Simulation summary

According to PBE+D3, SnGeSi4N8 (space group Pm) (+2.4% uniaxial strain along [100]) has an electron effective mass of 0.46 electron masses.

At the DFT-PBEsol level, HfSiC2 (space group No. 156) shows an electron effective mass of 0.65 electron masses.

According to DFT-PBEsol, BeCdHgSe3 (space group No. 156) (remark: doubtful: the gap is so narrow that the bands may be inverted) has an electron effective mass of 0.04 electron masses.

According to DFT-PBEsol, Sr2ScNbO6 (space group Amm2) (-3% biaxial strain in the (010) plane) (remark: doubtful) has an electron effective mass of 0.65 electron masses.